We ran r2SCAN on r2SCAN+rVV10 geometries on a C atom (in C10H8Ru; bonded to H, 2 C and Ru; C-C 1.42 to 1.43 Å, C-Ru 2.18 Å; one of 4 alike) of reacted RuCp2 (split into C10H8Ru (on Ir) and 2 × H (on Ir)) on bare Ir(111) surface (areal coverage of 0.98 per square nanometer) (remark: other products may be lower) and found that its Q_Bader of C (ground state) is -0.07 e.
When the aqueous cleavage of the Si-O bond of SiF3-OSi(OH)3 (a cluster model of SiO2) by water (helped by NH4⁺) (with 3 extra explicit water molecules and 1 M etchant, via an associative route) is calculated with r2SCAN-D4/SMD//B3LYP-D4 (remark: this method missed its lab check), the Gibbs energy change ΔG for forming the prereaction complex from the separated reactants at 25 °C is 11.9 kJ/mol, the ΔG‡(TS1) vs. separated reactants (Si–O formation, 25 °C) is 23.4 kJ/mol, the relative free energy ΔG of the adduct IM1 at 25 °C (separated reactants taken as zero) is 10.5 kJ/mol, the free energy of the hydrogen-transfer transition state TS2 with respect to the isolated reactants at 25 °C is 9.0 kJ/mol, the G_rel of intermediate 2 (adduct, 25 °C, reference: reactants at infinite separation) is 2.0 kJ/mol and the Gibbs free energy of TS3 (H transfer) relative to the separated reactants at 25 °C is 22.5 kJ/mol.
When the gas-phase dissociative electron attachment e⁻ + HCO → CO + H⁻ is calculated with CCSD(T)//ωB97X-D3(BJ) (remark: not checked against measurements), the thermochemical threshold at 0 K is -0.13 eV.
We ran transition-state theory on optB88-vdW//r2SCAN+rVV10 (no better than guessing on published processes) on the initial uptake of bis(tert-butylimido)bis(dimethylamido)molybdenum after the inhibitor aniline (100 Pa; a layer with a one-molecule gap in each cell wherever it stays) on bare TiN(100) versus amorphous Al2O3 with 7.2 OH per nm² (precursor partial pressure 10 Pa) (remark: r2SCAN+rVV10 missed its lab check on sticking probabilities; first steps on ideal surfaces, not a film's selectivity; one patch of a glass that a learned potential made; the slab has a lower form; this approach missed its lab check on selectivity; uptake on TiN(100) is rough) and found that its log10(rate on TiN(100) / rate on Al2O3) at 150 °C is -22.9.
We ran PBE0-D3(BJ)//ωB97X-D3(BJ) on the gas-phase oxygen transfer Ir(EtCp) + N2O → IrO(EtCp) + N2 (remark: the same calculation in ωB97M-V missed its lab check on transition metals' reaction enthalpies; strong spin-orbit coupling is left out) and found that its enthalpy of reaction at 298 K is -448.7 kJ/mol.
When the reaction BCl3 → BCl2* + Cl* (opening one of the surface's Si-O bonds) on a-SiO2 in the dried state (surface concentration of free OH: 1.4/nm²) with Si sites that are strained and exposed (1.45 nm² slab cell, gas phase at 10 Pa) is calculated with transition-state theory on optB88-vdW//r2SCAN+rVV10 (remark: r2SCAN+rVV10 missed its lab check on sticking probabilities; one patch of a glass that a learned potential made; the slab has a lower form), the Ea(from adsorbed state, 250 °C) in the Arrhenius rate law is 0.25 eV, the base-10 logarithm of the unimolecular rate constant from the adsorbed state in s⁻¹ at 250 °C is 11.0, the log10 of the backward rate constant (s⁻¹) at 250 °C is -1.0 and the base-10 logarithm of the per-site forward rate in s⁻¹ at 250 °C, assuming no reverse reaction is 3.2.
When a C atom (bonded to 2 H and 2 C; C-C 1.52 Å) of intact adsorbed BuSH on bare Rh(111) surface (areal coverage of 1.01 per square nanometer) is calculated with r2SCAN on r2SCAN+rVV10 geometries (remark: at best metastable, as a reacted form is lower), the Q_Bader of C (ground state) is 0.04 e, the Bader charge on core-ionised C, counting the hole's positive charge is -1.07 e and the gain in QTAIM electron population of the adsorbate due to the core hole (exaggerates the charge transfer) is 0.42.
When Sb replacing Ga (SbGa) in monoclinic Ga2O3 (octahedral Ga position, charge q = 0, isotropic average) is calculated with r2SCAN + T-matrix and Boltzmann transport (remark: this method missed its lab check), the lattice thermal conductivity κL (300 K, 1e17 defects/cm³) is 18.7 W/m·K, the lattice thermal conductivity at 300 K for a defect concentration of 1 × 10¹⁸ cm⁻³ is 18.6 W/m·K, the lattice thermal conductivity at 300 K for a defect concentration of 1 × 10¹⁹ cm⁻³ is 17.7 W/m·K, the lattice thermal conductivity at 300 K for a defect concentration of 1 × 10²⁰ cm⁻³ is 13.5 W/m·K and the lattice thermal conductivity (LTC) with 1 × 10^21 defects/cm^3 at T = 300 K is 6.45 W/m·K.
We ran CCSD(T)//ωB97X-D3(BJ) on the gas-phase dissociative electron attachment e⁻ + GeH3(NEtMe) → GeH3⁻ + NEtMe (remark: not checked against measurements) and found that its thermochemical threshold at 0 K is 1.45 eV.
We ran r2SCAN+rVV10 on the reaction AlCl3 → AlCl2* + Cl* at a full inhibitor layer of (dimethylamino)trimethylsilane (bound by SiMe3(NMe2) → SiC5H14N* + ½ H2; 1.9 per nm²) on pristine Ru(0001) (cell footprint 1.57 nm²) (remark: not checked against measurements; the inhibitors move aside, over an unknown barrier) and found that its E(adsorbed products) − E(separated reactants) is -2.21 eV.
When polar orthorhombic (Pca21) HfO2 ((111) film, biaxial strain ε = -1%, uniform switching, tetragonal pathway) is calculated with GGA-PBEsol (remark: the same calculation in r2SCAN+rVV10 missed its lab check; real films switch at far lower fields), the Ec (intrinsic, max. path slope, forward) is 17.4 MV/cm and the Ec (intrinsic, max. path slope, backward) is 17.6 MV/cm.
We ran HSE on P replacing O (PO) in InGaZnO4 [P2/m] (Ga and Zn ordered in rows, charge 0, spin 1/2, on the O site with 2 Ga and 2 Zn at a mean 2.03 Å, about Cs symmetry, nucleus: O with 1 Ga at 1.90 Å and 3 In at 2.18 to 2.24 Å, 3.09 Å from the atom with the most spin, mean of 2 alike) (remark: this charge is never the stable one) and found that its PAW-sphere p spin population of the atom is 0.017 electrons.
When gaseous Sn(iPr)(NMe2)3 (name: tris(dimethylamido)(isopropyl)tin) is calculated with ωB97X-D3(BJ), the tin–carbon distance (centre to ligand) is 2.134 Å, the shortest Sn–N bond length (central atom to ligand) is 2.009 Å, the max. central atom-ligand distance d(Sn-N) is 2.020 Å, the smallest angle subtended at tin by its carbon and nitrogen neighbours is 110 degrees, the largest carbon–tin–nitrogen bond angle is 116 degrees and the minimum bond angle θ(N–Sn–N) is 102 degrees.
When B replacing Si (BSi) in zinc-blende SiC is calculated with r2SCAN with HSE06 band edges (remark: this method missed its lab check), the most positive thermodynamically stable charge state is 0.00 e and the lowest stable net charge is -1 e.
We ran HSE06-D3(BJ)//r2SCAN+rVV10 on the etch step (*Ge)2Si(OH)2 + H2O(g) → (*Ge)Si(OH)3 + *GeH (H2O breaking the Si-Ge back bond; once the site has reacted with 1 H2O) on (2×1) Si0.5Ge0.5(100) with one hydrogen atom chemisorbed on each atom of the surface dimers (fourfold-coordinated Si, initially 1.64/1.65 Å from its O neighbors and 2.38/2.39 Å from its Ge neighbors, 2.38 Å bond dissociates, 1.22 nm² simulation cell) (remark: r2SCAN+rVV10 missed its lab check on barriers; one random arrangement of the alloy) and found that its barrier height ΔE‡ above the adsorbed pre-reaction complex is 1.15 eV, its transition-state energy relative to the separated reactants is 0.69 eV and its Ea (reverse) is 1.30 eV.
We ran RPBE//rev-vdW-DF2 on adsorbed SiHOH on Si-terminated tetragonal WSi2(112) (remark: the same calculation in rev-vdW-DF2 missed its lab check) and found that its energy of formation from H2O(g), SiH4(g) and H2(g) is -0.81 eV.
When solid Sn(StBu)4 (crystalline molecular solid, P-421c symmetry, primitive-cell Z = 2) is calculated with rev-vdW-DF2, the mean r(Sn–S) is 2.443 Å, the smallest intermolecular H–H separation is 2.34 Å, the smallest intermolecular S–H separation is 3.11 Å and the smallest intermolecular C–H separation is 3.05 Å.
We ran r2SCAN+rVV10 on Cr at an interstitial site (Cr_i) in cubic ZnTe (remark: a lower state may be missing; the guest may have taken a host atom's site) and found that its unpaired-spin count for q = 0 is 4 and its Cr local moment for q = 0 (PAW sphere) is 3.43 μ_B.
When a Ta atom (bonded to 5 F) of gaseous tantalum pentafluoride (TaF5) (isolated molecule) is calculated with r2SCAN+rVV10, the smallest bond length d(Ta–F) is 1.84 Å and the d_max(Ta–F) is 1.88 Å.
When the reaction Mo((CH3)3CN)(N(CH3)2)2* → Mo(N(CH3)2)2* + (CH3)3CN* on Mo(321) is calculated with r2SCAN+rVV10//rev-vdW-DF2 (remark: this method puts whole depositions too far uphill), the reaction energy relative to isolated adsorbed species, without coadsorbate interactions is -0.85 eV.
We ran CCSD(T)//ωB97X-D3(BJ) on the vapor-phase elimination of atomic I from VI3 to give VI2 (remark: not checked against measurements; some of this molecule's thresholds have a large triples correction) and found that its D_0 is 2.11 eV.
When W_6 cluster on monolayer WSe2 (no chemical reaction with the support) is calculated with r2SCAN+rVV10 (remark: this method missed its lab check), the energy of the heaped or upright form less the flat-lying form is -3.00 eV.
When surface-bound NH3 on (210)-oriented TiSi (silicon termination, axial lengths b < c < a) is calculated with detailed balance with unit sticking on rev-vdW-DF2 (remark: this method missed its lab check on binding energies), the log10(k_des/s⁻¹) at 200 °C is 3.5, the log10(k_des/s⁻¹) at 300 °C is 5.5 and the log10(k_des/s⁻¹) at 400 °C is 6.9.
We ran HSE on Zn replacing Ti (ZnTi) in rutile (TiO2) (remark: this charge state isn't settled) and found that its shortest Zn–O separation, defect charge +2 is 1.90 Å, its magnitude of the Zn displacement from its lattice site for defect charge +2 is 0.29 Å, its shortest Zn–O separation, defect charge -2 is 2.07 Å and its magnitude of the Zn displacement from its lattice site for defect charge -2 is 0.01 Å.